Computed values

We ran HSE06 on In4SnO8 (space group C2/m, no. 12) (uniaxial strain ∥ [001]: -2.4%) and found that its calculated lowest direct band-gap energy E_dir is 2.750 eV.

We ran GW (G₀W₀@PBEsol) on RbLiZrF6 (space group P312, no. 149) (using the RbLiTiF6 cell parameters) and found that its calculated lowest direct band-gap energy E_dir is 11.10 eV.

When LuZrPd2Sb2 (space group P-3m1) is calculated with PBEsol, the ρ_calc is 10.07 g/cc, the ⟨dNN⟩ is 2.794 Å, the lattice parameter a is 4.596 Å, the c-axis lattice parameter is 6.509 Å and the average distance from the Lu site to its 14 nearest neighbors is 3.215 Å.

We ran PET-MAD-S 1.6 (machine-learned potential) on CsAgF5 (space group C2/m) and found that its average volume per atom is 17.6 Å³/atom.

When Mg3Ca (space group Fm-3m, no. 225) (using the Mg3La cell parameters) is calculated with optB88-vdW, the density of states within about 0.2 eV of the Fermi energy is 0.609 states/eV per atom and the mean Fermi velocity ⟨vF⟩ is 6.282 10⁵ m/s.

When SrCu4Ag (space group F-43m, no. 216) is calculated with HSE06, the calculated E_gap is 0.00 eV.

We ran TASK on Mg2PbSnTe4 (space group P2/m) and found that its hole effective mass (harmonic mean over directions) is 0.267 m0.

When TlPF6 (space group R-3m, no. 166) (-0.8% equibiaxial strain in (0001)) is calculated with DD-r2SCANH, the calculated E_gap is 9.65 eV.

We ran LDA on Mg2SnGeN4 (space group I-4, no. 82) and found that its hole effective mass (harmonic mean over directions) is 0.591 m0.

We ran HSE06 on ZrSnO4 (space group Cmmm) and found that its average volume per atom is 12.4 Å³/atom.

We ran LAK on Ta6C5 (space group C2/m, no. 12) (remark: doubtful: it includes the strain energy of another functional's geometry) and found that its E_f is -0.69 eV atom⁻¹.

We ran HSE03 on wurtzite AlAs (space group P63mc, no. 186) (at a pressure of 4 GPa) and found that its calculated lowest direct band-gap energy E_dir is 2.523 eV. Measurements on AlAs (cubic, F-43m) at ambient pressure find a smallest direct gap of 2.95 eV.

When MoRu3Al2 (space group P4/mmm) (on the lattice of MoRu3Si2) is calculated with r²SCAN (remark: without LO-TO splitting), the highest phonon wavenumber at q = 0 (without LO–TO splitting) is 370 cm^-1.

We ran HSE12s+SOC on Ti4ZrV3Ge4 (space group I-42m, no. 121) and found that its calculated E_gap is 0.00 eV.

We ran PBEsol on MgZnO2 (space group Pmmn) (+3% biaxial strain in the (100) plane) (remark: without LO-TO splitting) and found that its highest phonon wavenumber at q = 0 (without LO–TO splitting) is 511 cm^-1.

When scheelite-type BaWO4 (space group I41/a, no. 88) is calculated with PBEsol, the average volume per atom is 16.4 Å³/atom.